1. C11b molybdenum disilicide, Ga_Si center: DFT (r2SCAN) (remark: not checked against measurements) relaxation volume 2.2 Å³, slope of the formation energy with tensile biaxial strain in the (001) plane 9 meV/%, slope of the formation energy with tensile strain under uniaxial stress along [100] 3 meV/%
2. GaP (space group F-43m), slip by 1/2[1-10] on (111), in the shuffle set, with 2×10²⁰ free electrons per cm³: PBEsol on r²SCAN geometries (remark: not checked against measurements) unstable stacking fault energy (also relaxed sideways) 1192 mJ/m²
3. p(2×2) buckled-dimer reconstruction of clean Ge(100), etch step COF2(g) → COF (on 1 Ge) + F (on 1 Ge) (COF2 breaking its C-F bond), 1.28 nm² surface cell: r²SCAN+rVV10 (remark: not checked against measurements) activation barrier (from the adsorbed state) 0.26 eV, transition-state energy (relative to the separated reactants) -0.31 eV, reverse barrier 1.64 eV, overall barrier (largest rise from any state to a later one) 0.26 eV
4. the product complex of the gas-phase protolysis Pt(acac)2 + HCl → Pt(acac)Cl + Hacac, singlet; Hacac: acetylacetone (enol), acac: acetylacetonate: ωB97X-D3(BJ) Pt-O distance (bond that the reaction breaks) 3.24 Å, Pt-O Mayer bond order (bond that the reaction breaks) 0.04, H-Cl distance (bond that the reaction breaks) 2.95 Å, H-Cl Mayer bond order (bond that the reaction breaks) 0.00, Pt-Cl distance (bond that the reaction forms) 2.27 Å, Pt-Cl Mayer bond order (bond that the reaction forms) 0.88
5. beta-Si3N4 (space group P63/m), Ag on Si's site: DD-RSH-CAM distance from the Ag atom to its nearest neighbour, N (charge -2) 2.03 Å, displacement of the Ag atom from the lattice site (charge -2) 0.07 Å, distance from the Ag atom to its nearest neighbour, N (charge -3) 2.09 Å, displacement of the Ag atom from the lattice site (charge -3) 0.24 Å
6. alpha-quartz silica (space group P3₂21, trigonal), (As_Si–Hᵢ) defect complex, M_tot = 1 μ_B at q = -1, M_tot = 0 μ_B at q = -2, metastable state at q = -1: DD-r²SCAN (remark: one charge is never the lowest (negative U); the pair isn't bound at some charges) transition level above valence band (-1/-2) 8.28 eV, transition level below conduction band (-1/-2) 2.30 eV
7. gas-phase reaction Fe(acac)3 + HF → FeF(acac)2 + Hacac, acac: acetylacetonato: transition-state theory on PBE0-D3(BJ)//ωB97M-V (remark: not checked against measurements; a ground state's spin is unsure; the barrier from the reactants' complex may be much higher) log10 of the rate per molecule in s⁻¹ under 100 Pa of the co-reactant (200 °C) -2.0, log10 of the rate per molecule in s⁻¹ under 100 Pa of the co-reactant (300 °C) -1.4, log10 of the rate per molecule in s⁻¹ under 100 Pa of the co-reactant (400 °C) -1.0
8. the reaction cyclo[C(C(C)(CH3))CCHC(CH3)(O)CHCH]* + O* → cyclo[C(C(C)(CH2))CCHC(CH3)(O)CHCH]* + OH* on Ru(10-11): rev-vdW-DF2 (remark: this method missed its lab check) activation barrier from the separately adsorbed reactants 1.43 eV
9. melt-quenched Ti₂ON film of about 10 Å thickness between two fcc Ir(111) crystals, E_min of 3 small samples, layers bottom to top, close-packed rows parallel, leads mutually aligned: r²SCAN + Landauer transport (remark: this method missed its lab check on sharp joins of pure metals; a learned potential made the glass) specific resistance 6.98 fΩ m², mean electron reflection probability 93.0 %, Landauer conductance per area 0.1332 ×10¹⁵ S/m²
10. Ni (nickel), Oᵢ migration, path: the lowest for long-range travel: DFT (PBEsol) (remark: a rival form or path lies close; the same calculation in RPBE missed its lab check) migration volume (positive if pressure raises the barrier) -0.2 Å³, slope of the migration barrier with tensile biaxial strain in the (111) plane (minimum over orientations) -117 meV/%, slope of the migration barrier with tensile biaxial strain in the (111) plane (maximum over orientations) 45 meV/%, slope of the migration barrier with tensile strain under uniaxial stress along [100] 1 meV/%
11. gaseous Al(CH3)I2, p = 10 Pa, p(N₂) = 100 Pa: unimolecular rate theory on ωB97M-V//PBE0-D3(BJ) (remark: this method missed its lab check on main-group rates) log10 of an upper bound on the total one-step unimolecular decomposition rate in s⁻¹ (100 °C) -29.4, log10 of an upper bound on the total one-step unimolecular decomposition rate in s⁻¹ (200 °C) -19.5, log10 of an upper bound on the total one-step unimolecular decomposition rate in s⁻¹ (300 °C) -13.2, log10 of an upper bound on the total one-step unimolecular decomposition rate in s⁻¹ (400 °C) -8.9, temperature at which an upper bound on the total one-step unimolecular decomposition rate reaches 0.01 s⁻¹ 685 °C
12. the gas-phase ligand exchange CuI + SiH2Cl2 → CuCl + SiH2ClI: transition-state theory with Eckart tunneling on PBE0-D3(BJ)//ωB97X-D3(BJ) (remark: not checked against measurements) log10 of the rate constant in cm³ molecule⁻¹ s⁻¹ (100 °C, high-pressure limit) -17.4, log10 of the rate constant in cm³ molecule⁻¹ s⁻¹ (200 °C, high-pressure limit) -15.7, log10 of the rate constant in cm³ molecule⁻¹ s⁻¹ (300 °C, high-pressure limit) -14.8, log10 of the rate constant in cm³ molecule⁻¹ s⁻¹ (400 °C, high-pressure limit) -14.5
13. perovskite BaTiO3 with 1 Y for Ti and 1 Ta for Ti in 8 formula units, lowest arrangement found, stress-free, space group Cm, pseudocubic axes a ≤ b ≤ c: DFT-LDA (remark: not checked against measurements; includes local shifts around the defects) mean polar displacement of Ti along a 0.073 Å, mean polar displacement of Ti along b 0.073 Å, mean polar displacement of Ti along c 0.177 Å
14. free-standing Hf₀.₅Zr₀.₅O₂ slab (parent phase: antipolar orthorhombic Pbca, orientation: (100), cation layers: 6), indexing basis (a, b, c) = (10.0, 5.2, 5.1) Å, interleaved Hf and Zr planes, 2×1 surface mesh, both faces bare: HSE06 on r²SCAN+rVV10 geometries (remark: not checked against measurements; the k-mesh can miss a band edge) electron affinity (from the bulk band edge, mean of both faces) 3.69 eV
15. Al (aluminum) (space group Fm-3m, cubic), substitutional Zn on the Al site at the (111) intrinsic stacking fault: r²SCAN (VASP) Bader charge of Zn (on the site nearest the fault plane) -0.5 e, shortest Zn-Al distance (on the site nearest the fault plane) 2.805 Å, displacement of Zn off its site (on the site nearest the fault plane) 0.02 Å, Bader charge of Zn (far from the fault) -0.5 e, shortest Zn-Al distance (far from the fault) 2.814 Å, displacement of Zn off its site (far from the fault) 0.00 Å
16. gaseous SiBr(OMe)2, name: bromodimethoxosilicon: ωB97M-V//ωB97X-D3(BJ) (remark: not checked against measurements) vertical ionization energy 7.97 eV, adiabatic ionization energy 6.53 eV, vertical electron affinity 1.19 eV, adiabatic electron affinity 2.32 eV, anion vertical detachment energy 3.18 eV
17. 4H-silicon carbide (space group P6₃mc, hexagonal), (Mg_Si–Hᵢ) defect complex, 4H polytype, charge state 0, C1 symmetry, close to Cs: HSE06 at r²SCAN's lattice bond length H-C (at the defect, 96-site cell, one k-point) 1.086 Å
18. InP (indium phosphide), (V_In–Hᵢ) defect complex, charge -2, C3v symmetry, local vibrational mode: the 2nd highest of 3, a bend or wag of H across its bond to P, 2-fold degenerate: DFT (r2SCAN) harmonic wavenumber 592 cm-1, harmonic wavenumber (64-site cell, one k-point) 616 cm-1, harmonic wavenumber (D in place of the defect's H) 437 cm-1
19. a free-standing (100) film of 6 cation layers cut from cubic (fluorite, Fm-3m) CeO2, with 3 H2O taken up on each face per 29 Å² cell: one-shot HSE06 on r²SCAN+rVV10 orbitals and geometries (remark: not checked against measurements; some molecules are loosely bound and turn easily; sensitive to the arrangement of H; the k-mesh can miss a band edge) ionisation energy (face with the higher vacuum level) 7.60 eV, ionisation energy (face with the lower vacuum level) 7.32 eV
20. gaseous TiCp(NMe2)3⁺, doublet, cation of: (cyclopentadienyl)tris(dimethylamido)titanium: ωB97X-D3(BJ) smallest N-Ti-N angle 102 degrees, largest N-Ti-N angle 109 degrees
21. La₇Rh₃ (space group P6₃mc, hexagonal), structure optimized with r2SCAN: r²SCAN with spin–orbit coupling ballistic conductance per area (across the (0001) plane) 0.289 ×10¹⁵ S/m², ballistic conductance per area (across the (10-10) plane) 0.222 ×10¹⁵ S/m², ballistic conductance per area (across the (11-20) plane) 0.223 ×10¹⁵ S/m², ballistic conductance per area (across the (10-11) plane) 0.274 ×10¹⁵ S/m²
22. Mo_i in a-SiBCN:H (8% H), most stable site in each amorphous cell, cell-averaged: DFT (r2SCAN) (remark: not checked against measurements; the glass is a bond-switching model; charge or spin leaves the guest in some cells; the guest binds to a flaw of the glass in some cells; a charge between them is left out, as it didn't stay on the guest; inside a band) transition level above valence band (+4/+2) -0.51 eV
23. O in place of one Ta atom 1.3 Å below the Al-terminated Al3Ta(110) surface, O relaxes off the site: RPBE on rescaled rev-vdW-DF2 geometries (remark: the same calculation in rev-vdW-DF2 missed its lab check on pure metals; metastable, as the impurity lies lower away from the site) substitution energy (O taken from gaseous H2O minus H2, Ta returned to solid Ta) 0.96 eV, segregation energy (from the like site 4.0 Å deep, negative if this site is favored) -0.18 eV
24. organosilicate glass (SiCOH) with two methyl groups to three Si (modelled as Si27C18O45H54), reaction Si-CH3 + H2S → Si-SH + CH4 of one molecule with one Si-CH3 bond, at one 1.84 Å bond picked for a low transition state, with the attacked Si bonded to 3 O and 1 C, and the leaving C to 3 H and 1 Si at angles of 109°, 112° and 112° to the bond: rev-vdW-DF2 on r²SCAN+rVV10 geometries (remark: barely checked against measurements; the glass is a bond-switching model; probably about 0.2 eV too low, to judge by coupled cluster on molecules) transition-state energy (relative to the free gas and the empty glass) 2.02 eV, activation barrier (from the molecule's lowest state beside the bond) 2.25 eV
25. amorphous In-Zn-O with In:Zn = 1:3, O atom (bonded to 2 In and 2 Zn; 3.88 Å from the defect) at interstitial H (charge -1; as a hydroxyl; nearest metals Zn at 2.2 Å, Zn at 2.3 Å, In at 2.5 Å, In at 2.6 Å and In at 2.6 Å): DFT (r2SCAN) (remark: not checked against measurements; a learned potential made the glass; it may ionize in a larger cell; metals trap two of the electrons, and in HSE06 such forms are almost never as stable as charge +1; includes a lasting rearrangement of the glass; without the cell's charged background, about 0.2 eV higher per unit of positive charge; with the core hole its sign may differ) initial-state O 1s binding-energy shift (relative to its element's mean in the defect-free film) 0.09 eV, initial-state O 1s binding-energy shift (relative to the same atom without the defect) -0.09 eV
26. Mo₃Al (space group Pm-3n, cubic), chlorine trapped by the aluminum vacancy, Cl adjacent to 11 Mo: PBEsol on rescaled r²SCAN geometries (remark: not checked against measurements) binding energy of interstitial Cl to the vacancy (positive if they attract, without zero-point energy) 5.61 eV, binding energy of interstitial Cl to the vacancy (positive if they attract, with zero-point energy from r2SCAN) 5.65 eV
27. hydroxylated hexagonal La₂O₃(0001) (10.0 OH/nm²), Hf atom (in C4H12HfN2; bonded to 2 N, and to 3 O of the surface) of the adsorbed product of the step O-H* + O-Hf(NMe2)3* → (O)2Hf(NMe2)2* + HNMe2 (earlier: Hf(NMe2)4 binds at O-H and loses NMe2 as HNMe2), areal coverage of 0.83 per square nanometer: r²SCAN+rVV10 (remark: one of several forms of this termination; the surface is metastable, as it has a lower form; the product may have lower forms) shortest bond length Hf-N 2.10 Å, longest bond length Hf-N 2.15 Å, shortest bond length Hf-O (to the surface) 1.95 Å, longest bond length Hf-O (to the surface) 2.22 Å, height above the adsorbate-free surface's top heavy atom 1.0 Å
28. ZrAl (space group Cmcm), Zr vacancy: DFT (r2SCAN) (remark: not checked against measurements; its lowest form is Al vacancy plus Al on Zr's site; uses lower magnetic states in which it wasn't relaxed) binding energy (positive if they attract) (Al vacancy and Al on Zr's site) 0.58 eV
29. V/N co-substituted polar orthorhombic HfO₂, V at 6.25% of the cation sublattice and N at 3.12% of the anion sublattice, stress-free, single Hf₃₀V₂O₆₂N₂ special quasirandom structure, collective polarization reversal through the Pbcm intermediate with oxygen crossing the cation planes: r²SCAN+rVV10 (remark: this method missed its lab check; real films switch at far lower fields) intrinsic coercive field from the path's steepest slope (forward) 16.8 MV/cm, intrinsic coercive field from the path's steepest slope (backward) 16.7 MV/cm
30. gas-phase reaction Se(NMe2)2 + NH3 → Se(NH2)(NMe2) + HNMe2: transition-state theory on CCSD(T)//ωB97M-V (remark: not checked against measurements; the barrier from the reactants' complex may be much higher) log10 of the rate per molecule in s⁻¹ under 100 Pa of the co-reactant (200 °C) -13.3, log10 of the rate per molecule in s⁻¹ under 100 Pa of the co-reactant (300 °C) -10.6, log10 of the rate per molecule in s⁻¹ under 100 Pa of the co-reactant (400 °C) -8.7
31. amorphous-phase In₂O₃, O atom (bonded to 3 In; 2.82 Å from the defect) at an O vacancy holding one H (charge +1; as H on metal; the missing O was bonded to 3 In; nearest metals In at 2.3 Å, In at 2.7 Å, In at 2.8 Å, In at 2.8 Å and In at 3.6 Å): HSE06 on r²SCAN geometries (remark: such values missed their lab check; a learned potential made the glass) quadrupole coupling C_Q of ¹⁷O 5.43 MHz
32. CH₃OH/Mo₃Si(110) (Si-terminated): RPBE//rev-vdW-DF2 (remark: the same calculation in rev-vdW-DF2 missed its lab check) adsorption energy (negative if bound) -0.15 eV, formation energy (against CH4(g), H2O(g) and H2(g)) 1.14 eV